ordered Sn<sub>0.1875</sub>Ge<sub>0.8125</sub> (Cm), neutral V<sub>Ge</sub> (site 4 of 13), 48-atom simulation cell, Ge-rich chemical potentials
functional: SG4
remark: doubtful: it includes the strain energy of another functional's geometry
energy of formation: -0.4 eV